Crystal & Space group & Theory & E(VB) − E(VB−1) [eV] \\
\hline
KNaAl2Br8 & R-3 & r2SCAN+rVV10 & 0.00 \\
C$_8$H$_{10}$BLiO$_{10}$ & P$\bar{1}$ & r2SCAN+rVV10 & 0.00 \\
Li3Sr3La5O12 & Pm & r²SCAN & 0.04 \\
HgRb$_2$SnTe$_4$ & I$\bar{4}$2m & r2SCAN+rVV10 & 0.00 \\